DFT results

According to HSE06 on r²SCAN+rVV10 geometries, N dopant on the O site at the 180° (110) domain wall in orthorhombic Pca2_1 HfO2 (with the tetragonal pattern reversed and the polar layers in register, charge -1, defect at (0.25, 0.75, 0.25) of the non-polar parent's cell, 3-fold O site, one defect per 73 Å² of wall, wall moving with oxygen crossing the cation plane) (remark: not checked against measurements; depends on the cell's width; uncorrected for its images' field, which can attract the wall) has a domain-wall step barrier through the defect, easier direction of 0.259 eV, an activation energy for the domain wall to step through the defect (harder direction) of 0.377 eV, an overall activation energy for the domain wall to cross the defect, easier direction of 0.388 eV and a ΔE_barrier for the DW to pass the defect, overall, harder direction of 0.391 eV. According to r2SCAN, the Mn-decorated (10-12)[1-210] symmetric tilt grain boundary in hcp Ru (on Ru sites, solute coverage 5.84 atoms/nm²) has a d_min(Mn-Ru) of 2.49 Å, a minimum Mn–Mn separation of 2.70 Å, a manganese solute charge by Bader partitioning of 0.64 e and a solute-induced expansion normal to the boundary (relative to the clean boundary) of -0.12 Å. According to transition-state theory on rev-vdW-DF2//r²SCAN+rVV10, the reaction O-H* + W(NtBu)2(NMe2)2 → O-W(NtBu)2(NMe2)* + HNMe2 (first ligand exchange) on α-cristobalite SiO2(101) with 4.9 Q3 silanols (single Si-OH) per nm² (slab model with a 1.63 nm² lateral cell) (remark: r2SCAN+rVV10 missed its lab check on barriers) has a log10 of the rate constant in s⁻¹ from the adsorbed state at 100 °C of 11.9. According to RPBE ΔSCF on r²SCAN+rVV10 geometries, a Cl atom (bonded to Si; one of 2 alike) of intact adsorbed SiCl2 on bare Cu(111) surface (adsorption density 1.14 nm⁻²) (remark: not checked against measurements; at best metastable, as a reacted form is lower) has a BE(Cl 2p3/2) + Φ(adsorbate-free surface) − BE(Cl 2p3/2, Cl bonded to Si in SiCl2 gas) of -2.58 eV. According to r²SCAN+rVV10+SOC, Cr on W's site in free-standing monolayer 2H-WSe2 (remark: such values missed their lab check) has a (1−/0) defect level above the top of the valence band of 1.17 eV, a (1−/0) defect level below the bottom of the conduction band of 0.24 eV, a (0/-1) transition level referenced to vacuum of -3.92 eV, a (2−/1−) defect level above the top of the valence band of 2.10 eV, a (2−/1−) defect level below the bottom of the conduction band of -0.69 eV and a (-1/-2) transition level referenced to vacuum of -2.99 eV. According to CCSD(T)//ωB97X-D3(BJ), the gas-phase dissociative electron attachment e⁻ + Si(iPr)Cl3 → Si(iPr)Cl2⁻ + Cl (remark: not checked against measurements) has a minimum energy thermochemically required for the reaction at 0 K of 2.53 eV. At the r²SCAN+rVV10 level, monoclinic ZrO2, space group P21/c, with Ti substituted on 6.25% of the cation sublattice (in-plane lattice fixed to the polar phase's (111) plane at 0% biaxial strain, most stable orientation of this phase, one Zr30Ti2O64 special quasirandom structure) (remark: not checked against measurements; the monoclinic phase is strongly distorted) shows a shortest cell edge in the pseudocubic setting of 5.074 Å, a bpc (apc ≤ bpc ≤ cpc) of 5.175 Å and a longest edge of the pseudocubic cell of 5.398 Å. According to r2SCAN, t-phase ZrO2 (space group P42/nmc) with 6.25 cation% Al and 3.12 cation% W (fully relaxed Zr29Al2WO64 supercell, one special quasi-random structure) (remark: the same calculation in r2SCAN+rVV10 missed its lab check; the tetragonal cell is distorted, and is tetragonal only on average) has an orientationally averaged static dielectric constant, clamped cell of 40.8, a smallest principal component of the clamped static dielectric tensor of 18.7, a median principal value of the static relative permittivity tensor, constant strain of 43.2 and a highest principal static k value at fixed strain of 60.4. At the r²SCAN on r²SCAN+rVV10 geometries level, a Si atom (in C3H9Si; bonded to 3 C, and to O of the surface) of reacted SiMe3Cl (split into C3H9Si (on O) and Cl (on Hf)) on hydroxylated monoclinic HfO2(-111), with 2.3 terminal OH and 2.3 bridging OH per nm² (coverage 0.76 per nm²) (remark: other products may be lower) shows a Bader atomic charge q(Si) in the electronic ground state of 2.88 e, a final-state Bader charge of Si, including the core-hole charge of 2.13 e and an increase in the adsorbate's Bader electron population with the core hole (an overestimate of the charge transfer) of 0.23. According to PBEsol (partly with r²SCAN force constants) + T-matrix and Boltzmann transport, substitutional Nb on the Ga site in GaN (+2 charge state, 1 × 10²⁰ defects per cm³, excluding scattering by free carriers, isotropic average) (remark: the same calculation in r2SCAN missed its lab check on dopants that give free carriers; the defect's scattering is probably a little low; from a small supercell, whose images affect the defect strongly) has a lattice thermal conductivity reduction at 300 K of 36 % and an added lattice thermal resistivity Δ(1/κL) at 300 K of 2.5 m K/kW. At the r²SCAN-D4//ωB97X-D3(BJ) level, the gas-phase dissociative ionization e⁻ + PbOF → PbF + O⁺ + 2 e⁻ (remark: not checked against measurements) shows a minimum energy thermochemically required for the reaction at 0 K of 16.58 eV. According to r²SCAN+rVV10, the reaction SiH4(g) → SiH3* + H* (dissociative adsorption) at two neighbouring top atoms (bare C and bare C) on otherwise H-covered 4H-SiC(000-1) (0.98 nm² cell) (remark: its electronic state is in doubt) has a ZPE contribution to the surface reaction barrier Ea, referenced to the adsorbed reactant of -0.05 eV and a ZPE correction to the apparent activation barrier, measured from the separated reactants of -0.02 eV. According to HSE06+rVV10 on r²SCAN+rVV10 geometries, one Ga atom on free-standing monolayer 1H-MoSe2 with two Se vacancies, one in each face and as close as they can be (where it lands, in a periodic sheet of 79 atoms) has an absolute HOMO level on the vacuum scale, atom side of -5.34 eV and a LUMO energy relative to the vacuum level on the atom's side of -4.27 eV. According to r²SCAN+rVV10 on r²SCAN geometries, Ru interstitial in a-HfSiO4 (charge q = -1, EF − E_VBM = Eg/2, mean of the per-cell minimum-energy sites) (remark: not checked against measurements; a learned potential made the glass) has a solution energy with respect to elemental bulk Ru of 4.38 eV and a solution energy with a gas-phase Ru atom as reference of -2.29 eV. According to r²SCAN-D4//PBE0-D3(BJ), the gas-phase reaction SiH3I → SiH2I + H (remark: not checked against measurements) has a ΔH_rxn at 298 K of 355.5 kJ/mol. According to RPBE//rev-vdW-DF2, NiI2* → NiI* + I* on the Si-terminated NiSi2(111) surface has an activation energy from the adsorbed reactant of 0.19 eV. According to rev-vdW-DF2, the elementary step SiHOCH(CH2N(CH3)2)(CH3)* → SiH* + dmap* over Ni(111) (dmap: 1-dimethylamino-2-propoxide) has a dTS(O-Si), breaking bond of 2.38 Å, an absolute value of the transition-state imaginary frequency, frozen slab of 158 cm^-1, a net atomic Bader charges summed over the adsorbate in the transition state of 0.14 e and a ΔE_ZPE‡ for the forward reaction of -0.03 eV. According to r²SCAN ΔSCF, an O atom (neighbours Zn at 1.91 Å (which has 4 O), Ga at 1.97 Å (5 O), In at 2.10 Å (5 O); 3.74 Å from the defect) at an O vacancy holding one H (charge -1; as H on metal; the missing O was bonded to 2 In and 2 Ga; nearest metals Ga at 2.1 Å, In at 2.4 Å, Ga at 2.4 Å, In at 2.8 Å and In at 3.2 Å) in a-InGaZnO4 (cooling rate 270 K/ps) (remark: not checked against measurements; a learned potential made the glass; it may ionize in a larger cell; metals trap two of the electrons, and in HSE06 such forms are almost never as stable as charge +1; includes a lasting rearrangement of the glass; without the cell's charged background, about 0.2 eV higher per unit of positive charge) has an O 1s XPS binding energy shift vs. the mean over O atoms in the defect-free film of -0.58 eV. At the TASK on r²SCAN geometries level, Sb-substituted β-Ga2O3 (C2/m, Sb on Ga sites, Sb/(Sb+Ga) = 8.33 at.%, 3.2×10²¹ cm⁻³) (r2SCAN cell dimensions of the dopant-free crystal, periodic neutral dopants on 6-coordinate sites with O ligands, local point group m, spin-orbit effects excluded) (remark: not checked against measurements) shows a theoretical mean energy of the Sb s level in the gap (above the valence band edge) of 2.57 eV, a theoretical bottom of the Sb s level in the gap (above the valence band edge) of 2.14 eV, a theoretical top of the Sb s level in the gap (above the valence band edge) of 2.74 eV, a filling of the Sb s level in the gap of 100 % and a share on Sb of the Sb s level in the gap of 35 %. At the DLPNO-CCSD(T)/CBS//B3LYP-D4 plus ωB97M-V/SMD solvation level, the aqueous reaction H2O + Si(OH)3(OSiF2(OH)) → SiF2(OH)2 + Si(OH)4 (undissociated molecules at 1 mol/L in pure water, no explicit solvent) (remark: checked against only a few measurements) shows a G(products) − G(reactants) at 25 °C of -0.2 kJ/mol. According to r2SCAN, Ca in an interstitial position in monoclinic ZrO2 (minimum-energy geometry along the jump path) (remark: a rival form or path lies close; not checked against measurements) has a charge-state +2 relaxation volume, Fermi level pinned to the valence band edge of 15.7 Å³ and a relaxation volume for q = +2, EF at the CBM of 16.0 Å³. At the DD-r²SCAN level, Ni in an interstitial position next to substitutional S in Si (total magnetization (μB): 1 for q = +1, 0 for q = 0, metastable minimum for q = +1) (remark: it has rearranged away from the named sites; such values missed their lab check) shows a relaxation energy in charge state +1, from the equilibrium geometry of charge state 0 of 0.19 eV, a Huang–Rhys factor on the q = +1 potential energy surface, starting from the q = 0 structure of 14, an effective phonon energy at charge +1, +1/0 configuration coordinate of 13 meV, a relaxation energy in charge state 0, from the equilibrium geometry of charge state +1 of 0.21 eV, a Huang–Rhys factor on the q = 0 potential energy surface, starting from the q = +1 structure of 12 and an effective phonon energy at charge 0, +1/0 configuration coordinate of 17 meV. According to transition-state theory on optB88-vdW//r²SCAN+rVV10 (no better than guessing on published processes), the initial uptake of tricarbonyl(2,3-dimethylbutadiene)ruthenium after the inhibitor acetic acid (100 Pa; a layer with a one-molecule gap in each cell wherever it stays) on clean TiN(100) vs. amorphous Si3N4 (4.3 NH2/nm², 4.3 NH/nm²) (10 Pa precursor partial pressure) (remark: r2SCAN+rVV10 missed its lab check on sticking probabilities; first steps on ideal surfaces, not a film's selectivity; one patch of a glass that a learned potential made; the limits are for a further step that takes 1 s or no time; the slab has a lower form; this approach missed its lab check on selectivity; uptake on Si3N4 is rough; uptake on TiN(100) may be too low) has a lower limit of log10(uptake rate on TiN(100) / uptake rate on Si3N4) at 150 °C of -2.2, a lower limit of log10(uptake rate on TiN(100) / uptake rate on Si3N4) at 250 °C of -4.8, a lower limit of log10(uptake rate on TiN(100) / uptake rate on Si3N4) at 350 °C of -6.3, a log10(r_TiN(100)/r_Si3N4) upper bound (150 °C) of 10.7, a log10(r_TiN(100)/r_Si3N4) upper bound (250 °C) of 8.2 and a log10(r_TiN(100)/r_Si3N4) upper bound (350 °C) of 6.5. At the r²SCAN-D4/SMD//B3LYP-D4 with 12 explicit outer waters level, the reaction of [Cd(H2O)7]²⁺ with C3H4N2 in water to give [Cd(C3H4N2)(H2O)5]²⁺ and 2 H2O (ligand, in any protonation state: imidazole) (remark: the same calculation in ωB97M-V/SMD missed its lab check; the method's mean absolute error on like measurements is 1.9 log units) shows a common logarithm of the equilibrium binding constant at 25 °C of 4.8. At the ωB97M-V/SMD//B3LYP-D4 level, the attack of an F⁻ ion on GeH2(GeH3)–H (a cluster mimicking germanium) with Ge–H bond cleavage under aqueous conditions (3 extra explicit H2O, [etchant] = 1 M, direct route, no adduct) (remark: this method missed its lab check; ωB97M-V's barriers for Ge and SiGe are far above those from measured etch rates) shows a gas-phase ΔEel part of the activation Gibbs energy at 25 °C of 75.5 kJ/mol, a continuum solvation contribution to ΔG‡ at 25 °C of 47.4 kJ/mol, a ZPE correction to the activation free energy at 25 °C of -0.6 kJ/mol, a thermal enthalpy contribution to the Gibbs free energy of activation at 25 °C of -1.7 kJ/mol and a ΔG‡ − ΔH‡ at 25 °C (entropic term, −TΔS‡) of 55.2 kJ/mol. At the rev-vdW-DF2 level, the reaction 2 Al(CH3)3(g) + 5 MoO2I2(g) → Mo(s) + 4 MoOI2(g) + 2 AlI(g) + 6 CO(g) + 9 H2(g) (remark: this method missed its lab check, putting depositions too far uphill) shows a ΔEel for the reaction of 20.17 eV, a ΔrG at 200 °C, pi = 1 bar for every gas of 9.30 eV, a ΔrG at 300 °C, pi = 1 bar for every gas of 7.42 eV and a ΔrG at 400 °C, pi = 1 bar for every gas of 5.54 eV. According to r2SCAN, β-Ga2O3 (C2/m) with S on 5.56% of the O sites (3.2×10²¹ cm⁻³) (periodic array of neutral dopants, site beside 3 Ga (1 of them tetrahedral), at the undoped r2SCAN lattice, site symmetry m) (remark: not checked against measurements) has an interatomic distance from S averaged over its first nearest neighbors (1NN) of 2.223 Å, a smallest interatomic separation between S and its nearest neighbors (NN) of 2.145 Å, a maximum nearest-neighbour distance of S of 2.262 Å, an off-centre displacement of sulfur of 0.47 Å and a mean NN distance dNN of the replaced atom (undoped host) of 1.909 Å. According to CCSD(T)//PBE0-D3(BJ), the gas-phase reaction GeMe3(NMe2) → GeMe3 + NMe2 (remark: not checked against measurements) has a BDE_298 of 325.8 kJ/mol. According to PBE0-D3(BJ)/SMD//B3LYP-D4, H3PO4-mediated Si–N bond breaking with H3O⁺ participation in the SiF3-NHSiH3 cluster model of SiN_x in aqueous media (explicit solvation by 3 extra waters, 1 molar etchant in preassociated form, associative channel) (remark: this method missed its lab check; in ωB97M-V/SMD it lies below a neighboring minimum, so is no barrier from that side) has a relative Gibbs energy of TS1 (Si-O formation, 25 °C, separated reactants taken as zero) of 29.8 kJ/mol. At the PBE0-D3(BJ) level, gaseous [GaCl]2 shows a Ga-L bond length (L bound through Cl) of 2.507 Å, an IAO charge on the central Ga of 0.34 e, a central-atom Ga charge from Bader charge analysis of 0.70 e and an internuclear distance between the central atoms of 3.657 Å. According to RPBE, the asymmetric 51.7° grain boundary (6 -8 5)/(2 0 -1) (Σ25) in fcc Ir (remark: not checked against measurements) has an excess energy of the grain boundary per unit area of 1.65 J/m^2. At the ωB97M-V//PBE0-D3(BJ) level, the gas-phase reaction Ti(nPr)Cl3 → TiCl3 + nPr (remark: unsure, as CCSD(T) disagrees) shows a BDE_298 of 196.3 kJ/mol, a ΔG_rxn at 298 K and 1 bar of 142 kJ/mol, a ΔG_rxn at 500 K and 1 bar of 103 kJ/mol and a ΔG_rxn at 700 K and 1 bar of 65 kJ/mol.